Task: estimate the DFT (PBEsol) result for VMo3Ru12 in Imm2.
Answer: average volume per atom 13.7 Å^3/atom

Task: estimate the DFT (r2SCAN) result for a neutral In vacancy in InCuGa2O4 in C2/m (32-atom cell).
Answer: mean radial displacement of the defect's first coordination shell (positive outward) -0.467 Å and maximum host-atom displacement Δr_max 1.418 Å

Task: estimate the DFT (r2SCAN) result for a (100) film of CrB (about 9 Å thick, with Ta for the outermost Cr).
Answer: work function 4.68 eV

Task: estimate the PBEsol+DMFT result for Ni6Zn2C in P4/mmm.
Answer: largest long-lived d-shell local moment in the paramagnetic state 0.127 Bohr magnetons, largest equal-time local magnetic moment of any d shell 1.012 Bohr magnetons and quasiparticle mass renormalization 1.549

Task: estimate the hybrid DFT (HSE06) result for a sheet of NbMo2Se4Te2.
Answer: electronic density of states near the Fermi level (within about 0.4 eV) 0.305 states/eV per atom

Q: What does optB88-vdW give for Ag incorporated on the Al sublattice in Nb2AlC MAX phase in P63/mmc (25% Ag)?
A: The electronic density of states near the Fermi level (within about 0.4 eV) is 0.429 states/eV per atom.

Q: What does hybrid DFT (HSE06) give for Si incorporated on the Ge sublattice in GeSb4Se4 in P-3m1 (1 in 4)?
A: The calculated highest occupied to lowest unoccupied eigenvalue gap is 0.034 eV.

Task: estimate the HSEsol result for the (11-20) surface of InAl3P3Sb in R3m (4.1 Å film).
Answer: calculated band gap E_g 2.57 eV

Task: estimate the DFT (PBEsol) result for the (110) surface of Pt3Cu in P4/mmm (9.7 Å film).
Answer: calculated band gap E_g 0.00 eV

Q: What does r2SCAN+SOC give for neutral antisite Ru on the Hf sublattice (14-fold site) in Hf6RuIn2 in P-62m (27-atom cell)?
A: The electronic density of states near the Fermi level (within about 0.4 eV) is 0.771 states/eV per atom.

Q: What does DFT (r2SCAN) give for a neutral O interstitial in Sr2CaIn2As4 in P-1 (36-atom cell, from the pure elements)?
A: The energy of formation is -2.11 eV.

Q: What does DFT (PBEsol) give for a neutral Te vacancy (5-fold site) in PuTe2 in P4/nmm (24-atom cell, Te-rich)?
A: The energy of formation is 2.67 eV.